First-principles data

LDA run on BaIrGaO₆ (112̄0) surface (space group P312), 10.4 Å film finished: electron affinity = 5.71 eV
HSE06 run on CoPdNi₂ (112̄0) surface (space group P6̄m2), 5.1 Å film (remark: doubtful: it includes the strain energy of another functional's geometry) finished: γ_surf = 1.18 J m-2
HSE06 run on Hf3ZrC2 (space group R-3m) finished: near-Fermi-level density of states (DOS, window half-width ≈ 0.4 eV) = 0.445 states/eV per atom
PBEsol run on TmNi₄Au (space group F4̄3m), point defect Ag_Au, 1 in 4 finished: unit cell dimension a = 6.845 angstrom, mean dopant-site bond length (CN = 16) = 2.872 angstrom, relative change in volume per atom = 0.069 %
MS2 run on SnGe₂Si₂C (space group Cm) finished: near-Fermi-level density of states (DOS, window half-width ≈ 0.4 eV) = 0.157 states/eV per atom
LDA run on ordered K₀.₅Li₀.₅CuCl₂ (space group I222) finished: bulk modulus = 20 GPa
PBEsol run on Y₄GeBiSe₂ (space group P2/m), point defect Pb_Bi, 1 in 4 finished: near-Fermi-level density of states (DOS, window half-width ≈ 0.4 eV) = 0.275 states/eV per atom
DD-PBE0 run on CaCu₂O₄ (space group Pmna), point defect S_O (site 1 of 2), 12.5% S finished: calculated largest energy gap near the Fermi level = 2.131 eV, calculated E_LUMO − E_HOMO = 2.131 eV
PBEsol run on In₄Sn (001) surface (space group P4/nbm), 13.1 Å film finished: γ_surf = 0.48 J m-2
HSE06 run on Mg3IrCu2 (space group P-3m1), Fe substituting for Cu (site 3 of 3), 1 in 12 finished: spin polarisation in the vicinity of the Fermi level = -2.94 %, total spin moment m_s of the cell = 3.403 μ_B, maximum spin magnetic moment on a single atom = 3.309 μ_B
PBEsol run on Rh₇Al₃ (110) surface (space group C2/m), 7.8 Å film finished: near-Fermi-level density of states (DOS, window half-width ≈ 0.2 eV) = 0.984 states/eV per atom
LDA run on Mn2NiO8 (space group P-3) (remark: doubtful: the gap is so narrow that the bands may be inverted) finished: directionally averaged hole effective mass (harmonic mean) = 1.468 m0